Computed values

When Co$_6$CuNi$_5$ [Immm] is calculated with DFT (r2SCAN), the atomic volume is 11 Å³ per atom. We ran rigid-ion Morse (force field) on MgNi$_2$O$_3$ [C2/c] (remark: not the ground state) and found that its K$_0$ is 185 GPa.